With r²SCAN, we obtain for MgBiO3 [R-3] an averaged LO-phonon energy ELO of 54 meV.
With r²SCAN, we obtain for double perovskite YBa2SbO6 an averaged LO-phonon energy ELO of 56 meV.
Calculations on silver phosphate (Ag3PO4) [C2/c] with r²SCAN yield an averaged LO-phonon energy ELO of 32 meV.
With r2SCAN+rVV10 and r2SCAN, we obtain for BiAgSrS3 [P21/m] an averaged LO-phonon energy ELO of 28 meV.